First-principles data

kesterite Ag₂ZnSiS₄; PET-MAD-S 1.6 (machine-learned potential); V/N 20.8 Å3/atom
TiNb2Mn3 in P4/mmm, +3.6% uniaxial strain along [001]; PET-OMat-S (machine-learned potential); V/N 14.3 Å3/atom
V₂CrS₄Se₂ in No. 156; rev-vdW-DF2; V/N 18.1 Å3/atom
Ge₂C in No. 20; r²SCAN; V/N 14.3 Å3/atom